Calculated properties

r2SCAN meta-GGA run on TaNi4B2 (Cmmm) finished: second-order elastic constant C11 = 371 GPa, second-order elastic constant C12 = 194 GPa, second-order elastic constant C13 = 226 GPa, second-order elastic constant C22 = 443 GPa, second-order elastic constant C23 = 197 GPa, second-order elastic constant C33 = 368 GPa